When an O atom (bonded to 1 In, 1 Ga and 1 Zn; 3.26 Å from the defect) at an O vacancy holding one H (charge +1; as H on metal; the missing O was bonded to 1 In, 1 Ga and 1 Zn; nearest metals Ga at 1.8 Å, Zn at 1.9 Å, In at 2.3 Å, Ga at 3.2 Å and Ga at 3.5 Å) in amorphous InGaZnO_x (In/Ga/Zn molar ratio 3/2/1) is calculated with r2SCAN (remark: such values missed their lab check; a learned potential made the glass), the ¹⁷O QCC (C_Q) is 3.86 MHz and the quadrupolar asymmetry parameter ηQ is 0.87.
When the aqueous cleavage of the Si-H bond of SiH(OH)2-H by OH⁻ (3 further explicit waters, etchant at 1 mol/L, associative path) is calculated with ωB97M-V/SMD//B3LYP-D4 (remark: this method missed its lab check; the change with temperature is unreliable), the effective activation Gibbs energy at 80 °C (maximum rise above the lowest preceding minimum, reactants included) is 50.2 kJ/mol and the log10 of the pseudo-first-order Eyring rate constant per bond in s⁻¹ at 80 °C and 1 mol/L etchant is 5.4.
We ran RPBE ΔSCF on r2SCAN+rVV10 geometries on a surface Ru atom (bonded to 6 Al and 4 Ru, and to Ru of the adsorbate; 0.1 Å above the adsorbate-free surface's top heavy atom) beside intact adsorbed RuCp2 on clean RuAl(110) surface (coverage 1.00 × 10¹⁴ cm⁻²) (remark: its lab check passed, but had no case like this; partly dissociated, with a bond stretched by over 18%; its calibration, in a metal, may not carry over; at best metastable, as a reacted form is lower) and found that its BE(Ru 3d5/2) relative to the Fermi edge with single-line experimental calibration is 278.58 eV.
When an ordered monolayer of the carboxylic acid C12H24O2 (R-COOH → RCOO* + H*, R = undecyl, H* on a surface anion) on pristine GaN(10-10) (coverage 3.04 molecules nm⁻², 1 per surface cell) is calculated with rev-vdW-DF2 (remark: this kind of calculation missed its lab check), the film thickness from the topmost atom of the uncoated substrate to the topmost atom of the monolayer, ignoring hydrogen is 10.6 Å.
We ran LC-ωPBE-D3(BJ)/SMD//B3LYP-D4 on the rupture of the Si–Si bond in SiHF2-SiH3 (a cluster representing silicon) by hydrolysis in aqueous medium with NH3 as promoter (extra explicit waters: 3, etchant: 1 M, mechanism: associative) (remark: this method missed its lab check) and found that its effective activation Gibbs energy at 25 °C (maximum rise above the lowest preceding minimum, reactants included) is 70.2 kJ/mol and its log10 of the pseudo-first-order Eyring rate constant per bond in s⁻¹ at 25 °C and 1 mol/L etchant is 0.5.
When the C_N–O_N center in AlN (charge -1, spin 1/2, about Cs symmetry, nucleus: Al with 4 N at 1.86 to 1.91 Å, 3.11 Å from the atom with the most spin, mean of 2 alike) is calculated with HSE06 (remark: this charge is never the stable one; the isotropic part lacks core polarization), the isotropic hyperfine parameter a for ²⁷Al is 27.7 MHz and the ²⁷Al anisotropic hyperfine constant b (A∥ = a + 2b) is 1.58 MHz.
We ran LDA on layered perovskite Sr4Ti3O10 (Ruddlesden-Popper) with 2 La and 2 Na in place of Sr for every 2 formula units (lowest arrangement found, stress-free, space group Pc, the ideal Ruddlesden-Popper cell's axes a ≤ b) (remark: the same calculation in r2SCAN+rVV10 missed its lab check; the Ruddlesden-Popper cell can't hold tilts that may lower it; the cell is polar, so this may be a frozen ferroelectric's response; its symmetry isn't settled) and found that its soft-mode frequency along the a axis is 142 1/cm, its frequency of the soft mode polarized along b is 142 1/cm, its soft-mode frequency along the c axis is 192 1/cm, its fraction of the a-axis ionic permittivity due to the soft mode is 0.18, its Δε_soft/ε_ion along b is 0.18 and its relative contribution of the soft mode to the lattice dielectric constant along c is 0.14.
When an Al_As center in AlAs (total magnetic moment 2 μB for q = 0 and 1 μB for q = -1) is calculated with HISS (remark: such values missed their lab check), the vertical emission energy for radiative capture of an electron by the defect in charge state 0 is 0.67 eV, the optical ionization energy (vertical) for electron detrapping from charge -1 is 1.31 eV, the vertical emission energy for radiative hole capture at charge state -1 is 1.06 eV and the vertical absorption energy for exciting a valence band electron to the defect at charge 0 is 1.70 eV.